Calculated properties

According to PBEsol, orthorhombic ordered Hf0.25Zr0.75O2 (Pmm2, No. 25) has a calculated max. energy gap near EF of 4.087 eV and a calculated energy separation between the highest filled and lowest empty states of 4.087 eV. At the PBEsol level, potassium substituting for barium in orthorhombic perovskite BaTiO3 (1 in every 6 substituted) shows a cell length a of 3.952 Å, a cell length b of 5.669 Å, a lattice parameter c of 5.690 Å, an average bond length at the dopant site (12 nearest neighbors) of 2.843 Å and a volume change per atom of -0.782 %. At the PET-OMat-S (machine-learned potential) level, monoclinic ordered Ta0.5Nb0.5C (C2, No. 5) shows a compression modulus of 253 GPa. According to PBEsol, lead substituting for gallium in rhombohedral GaSbP6 (R3m, No. 160) (+2% biaxial strain in the (0001) plane (indexed on the ordered cell), 1 in 4) has a cell length a of 7.413 Å, a lattice parameter c of 9.904 Å, an average bond length at the dopant site (6 nearest neighbors) of 2.930 Å and a volume change per atom of 3.167 %. At the LDA level, a neutral scandium-on-aluminum antisite in rhombohedral ordered Mg0.5Cd0.5Sc2Al (R-3m, No. 166) (periodic cell with 32 atoms) shows a D(E) averaged from about 0.4 eV below to about 0.4 eV above EF of 0.922 states/eV per atom. At the HSE06 level, the (11-20) surface of NiAs-type CrTe (P63/mmc) (8.1 Å film) shows a maximum local spin moment of 3.902 Bohr magnetons. At the LDA level, monoclinic AlInGa4N6 (Cm, No. 8) shows a directionally averaged hole effective mass (harmonic mean) of 0.444 m_e. According to PBE, a monoclinic Na2CoRuO4(010) slab (C2/m, No. 12) (d_slab = 6.1 Å) (remark: doubtful) has a D(E) averaged from about 0.2 eV below to about 0.2 eV above EF of 0.390 states/eV per atom. According to PBEsol, gallium substituting for silicon (site 6 of 6) in monoclinic SiC (Cm, No. 8) (1 in every 12 substituted) has a cell length a of 16.13 Å, a cell length b of 3.085 Å, a lattice parameter c of 5.489 Å, an average bond length at the dopant site (3 nearest neighbors) of 1.972 Å and a volume change per atom of 1.036 %. At the optB88-vdW level, monoclinic PtPdSi (C2/m, No. 12) shows a D(E) averaged from about 0.2 eV below to about 0.2 eV above EF of 0.324 states/eV per atom. According to PET-OMat-S (machine-learned potential), a neutral titanium-on-tantalum antisite in orthorhombic TiTaSi4 (F222, No. 22) (relative to the pure elements, supercell of 36 atoms) has a ΔEf of -0.22 eV. At the PBE level, a neutral tellurium-site vacancy in cubic K4SnTe4 (P-43m, No. 215) (periodic cell with 36 atoms) shows a calculated max. energy gap near EF of 0.547 eV and a calculated energy separation between the highest filled and lowest empty states of 0.547 eV. At the PET-OMat-S (machine-learned potential) level, gallium substituting for cadmium in tetragonal Cd2Al5 (I4/mmm, No. 139) (1 in every 10 substituted) shows a ΔE_sub of -0.12 eV. At the PBE level, a two-dimensional crystal of ordered W0.5Mo0.5TeS shows a D(E) averaged from about 0.4 eV below to about 0.4 eV above EF of 0.257 states/eV per atom. At the PBEsol level, a neutral zinc-site vacancy in orthorhombic ordered Mg0.75Zn0.25S (Cmmm, No. 65) (periodic cell with 32 atoms) (remark: doubtful: the moment doesn't fit the electron count, so bands are partly filled on this k-mesh) shows a total spin magnetic moment of the cell of 0.806 Bohr magnetons and a maximum local spin moment of 0.080 Bohr magnetons. At the r2SCAN level, cobalt substituting for iridium in rhombohedral Ru5Ir (R32, No. 155) (1 in every 4 substituted) shows a D(E) averaged from about 0.4 eV below to about 0.4 eV above EF of 0.845 states/eV per atom. At the r2SCAN level, zinc substituting for indium in a sheet of ordered In0.5Ga0.5Se (1 in every 9 substituted) (remark: doubtful) shows a total spin magnetic moment of the cell of 1 Bohr magnetons. At the optB88-vdW level, a LT-TiPtGe(110) slab (d_slab = 6.3 Å) (remark: doubtful: it includes the strain energy of another functional's geometry) shows a surface formation energy of 2.07 J/m². According to PW91, tetragonal MnFePtNi5 (P4/mmm, No. 123) has a D(E) averaged from about 0.4 eV below to about 0.4 eV above EF of 0.900 states/eV per atom, a spin polarization ratio near the Fermi energy of -19.30 % and a maximum local spin moment of 3.234 Bohr magnetons. According to PBEsol, an orthorhombic ordered ZnSe0.6Te0.4(100) slab (Imm2, No. 44) (d_slab = 6.2 Å) has a surface formation energy of 0.39 J/m². According to PBEsol, tin substituting for tungsten (site 1 of 2) in hexagonal WN (P63/mmc, No. 194) (1 in every 16 substituted) has a cell length a of 2.845 Å, a lattice parameter c of 11.59 Å, an average bond length at the dopant site (6 nearest neighbors) of 2.259 Å and a volume change per atom of 1.397 %. According to revPBE, a trigonal ordered Mg0.5Zn0.5O(11-20) slab (P3m1, No. 156) (d_slab = 9.8 Å) (remark: doubtful: it includes the strain energy of another functional's geometry) has a surface formation energy of 1.18 J/m². According to GFN1-xTB (tight binding), trigonal B6N3AsP2 (P31m, No. 157) has a HV (empirical estimate) of 23.75 GPa, a longitudinal wave velocity of the polycrystalline aggregate of 10.73 km/s, a transverse wave speed cT in a polycrystalline solid of 6.560 km/s and a ΘD (elastic) of 1028 K. At the HSE06@PBE level, a sheet of InTaS2Se2 (Pm) (1 layer) (remark: doubtful) shows an electron affinity χ of 5.08 eV.